DFT results

SrBiBSe4 in C2/m by DFT-r2SCAN -> E_g (r2SCAN, no SOC) 1.41 eV
Mn3Fe2Ti(PO4)6 in P1 by r2SCAN+U -> net magnetization 0.3 Bohr magnetons per atom